Computed values

HSE gives chalcopyrite CuGaS2 [I-42d] (-2% uniaxial strain along [110]) an average strain perpendicular to the loading direction of 0.456 %.

r²SCAN predicts that HfTiAg10 [I4/mmm] (-0.5% uniaxial strain along [001]) has an average strain perpendicular to the loading direction of 0.222 %.

r²SCAN gives BaCu₃O₄ [Cmmm] (-1.5% [100] uniaxial strain) (remark: doubtful: the cells may be in different spin or electronic states, so their differences needn't come from the stated change) an average strain perpendicular to the loading direction of 0.653 %.

r²SCAN gives TiWAlC [P-6m2] (-0.5% uniaxial strain along [1-100]) an average strain perpendicular to the loading direction of 0.121 %.

GGA-PBEsol gives L12 TiCo₃ [Pm3̄m] (+2.4% [111] uniaxial strain) (remark: doubtful) an average strain perpendicular to the loading direction of -0.541 %.

r²SCAN predicts that Hg4ZnSeTe4 [R3m] (-0.5% uniaxial strain along [0001]) has an average strain perpendicular to the loading direction of 0.155 %.

HSE gives Cd₅MgSe₄Te₂ [P3m1] (+0.8% [112̄0] uniaxial strain) an average strain perpendicular to the loading direction of -0.272 %.

r²SCAN predicts that RuAl₂ [I4/mmm] (-0.5% [001] uniaxial strain) has an average strain perpendicular to the loading direction of 0.135 %.